{"compound": "monoclinic Cd2Cs2OSe2", "space_group": "C2/m, no. 12", "system": "P substitutional on Se (P_Se), 1-in-8 replacement", "method": "LC-ωPBE", "calculated E_LUMO − E_HOMO [eV]": 5.835, "net spin magnetisation per cell [μB]": 1, "maximum atom-resolved spin moment [μB]": 0.511}
{"compound": "monoclinic HfCaGeO5", "space_group": "C2/c, no. 15", "method": "r2SCAN+rVV10", "calculated maximum bandgap in the neighbourhood of the Fermi energy [eV]": 4.502, "calculated E_LUMO − E_HOMO [eV]": 4.502}
{"compound": "monoclinic CuSnBaSe3(010)", "space_group": "P2_1/m, no. 11", "system": "8.3 Å thick film", "method": "DFT-r2SCAN", "remark": "doubtful: the cells may differ in a second way, such as a distortion that only some of them made, so their differences needn't come from the stated change", "specific surface energy [J/m²]": 0.33}
{"compound": "PtIr", "system": "slab model of the (001) surface, thickness ≈ 8 Å, Co substituted for the outermost Ir", "method": "DFT-HSE06", "calculated bandgap energy [eV]": 0.00}